Computed values

Crystal & Case & Theory & Remark & A_iso(⁴⁷Ti) [MHz] & A_dip(⁴⁷Ti) (A∥ = A_iso + 2A_dip) [MHz] \\
\hline
rutile (titanium(IV) oxide) & Tc substitutional on Ti, charge +2, spin 1/2, about C2 symmetry, nucleus: Ti with 6 O at 1.87 to 2.04 Å, 3.04 Å from the atom with the most spin, mean of 2 alike & r2SCAN on HSE06 geometries & hardly checked against measurements for such a metal; in a test radical the isotropic part was over 25% off the all-electron value & -12.4 & -1.08 \\